DFT results

With DFT-HSE06, we obtain for Rb2Np2ZrS6 in C2/m, No. 12 a calculated minimum direct energy gap of 1.43 eV.
Calculations on C19H14O3 in P-1, No. 2 with r²SCAN+rVV10 yield a calculated minimum direct energy gap of 2.65 eV.
Calculations on Na2InCrS4 in P2/m with DFT-HSE06 yield a calculated minimum direct energy gap of 2.72 eV.
With DFT-HSE06, we obtain for Cr(BF4)2 in C2/m, No. 12 a calculated minimum direct energy gap of 4.27 eV.
Calculations on TaNbO2N2 in C2/m with DFT-HSE06 yield a calculated minimum direct energy gap of 3.13 eV, a calculated E_gap with SO coupling of 3.05 eV and a calculated minimum direct band gap with spin-orbit coupling of 3.13 eV.
With DFT-HSE06, we obtain for C2H7O2N3 in P-1, No. 2 a calculated minimum direct energy gap of 5.09 eV and a calculated E_gap with SO coupling of 5.04 eV.
With DFT-r2SCAN, we obtain for Na3Sr2SbO6 in C2/m, No. 12 a calculated minimum direct energy gap of 3.03 eV and a calculated E_gap with SO coupling of 3.01 eV.
With DFT-HSE06, we obtain for Ca2SnTe3 in Immm a calculated minimum direct energy gap of 1.62 eV, a calculated E_gap with SO coupling of 1.49 eV and a calculated minimum direct band gap with spin-orbit coupling of 1.57 eV.